DFT results

[DFT-PBEsol] MgZn3O4 in R3m, +1% uniaxial strain along [1-100]: average Poisson strain = -0.367 %
[PBE+D3(BJ)] Al1 B1 N1 P1 in P6̄m2, -1.5% strain applied along the [112̄0] axis: average Poisson strain = 0.251 %